{"compound": "Ca2O7Ta2", "space_group": "No. 227", "system": "Bi_Ta defect, 1 out of 8", "method": "DFT (PBEsol)", "calculated largest energy gap near the Fermi level [eV]": 1.319, "calculated electronic gap between occupied and empty levels [eV]": 0.842}